Computed values

DFT-r2SCAN gives cadmium mercury sulfide (Cd5HgS6) in P3m1 (+2.25% shear strain between [0001] and [11-20]) an electron effective mass m* of 0.13 m_0. DFT-PBEsol gives ordered Sc0.4In0.4Ga0.2N in R3m (+1% biaxial strain in the (0001) plane) an electron effective mass m* of 0.35 m_0. DFT (LDA) gives thallium bismuth chloride (Tl3BiCl6) in Fm-3m an electron effective mass m* of 0.58 m_0. PBE+D4 gives layered α-LiAlO2 an electron effective mass m* of 0.51 m_0.